DFT results

Within r²SCAN ΔSCF on r²SCAN+rVV10 geometries, a surface Hf atom (bonded to 6 O, and to N of the adsorbate; 1.1 Å below the adsorbate-free surface's top heavy atom) beside intact adsorbed NF3 on HfO2(-111) (monoclinic, clean surface) (at a coverage of 0.76/nm²) (remark: its lab check passed, but had no case like this; at best metastable, as a reacted form is lower; less sure for a transition metal in a compound) is found to have a ΔBE(Hf 4f7/2) vs. the substrate peak of 0.26 eV, an initial-state Hf 4f7/2 chemical shift referenced to the substrate signal of 0.18 eV and a core-hole screening contribution to the Hf 4f7/2 BE shift relative to the substrate signal of 0.08 eV.